## bare Ru(0001) versus amorphous HfO2 with 6.7 OH per nm², initial uptake of HfI4 after the inhibitor butanal (100 Pa; a layer with a one-molecule gap in each cell wherever it stays), precursor at 10 Pa
transition-state theory on optB88-vdW//r2SCAN+rVV10 (no better than guessing on published processes) results
remark: r2SCAN+rVV10 missed its lab check on sticking probabilities; first steps on ideal surfaces, not a film's selectivity; one patch of a glass that a learned potential made; this approach missed its lab check on selectivity; uptake on HfO2 is rough; uptake on Ru(0001) may be too high
lg of the substrate-to-substrate uptake rate ratio, Ru(0001) divided by HfO2, T = 150 °C: 0.0
lg of the substrate-to-substrate uptake rate ratio, Ru(0001) divided by HfO2, T = 250 °C: 0.0
lg of the substrate-to-substrate uptake rate ratio, Ru(0001) divided by HfO2, T = 350 °C: 0.0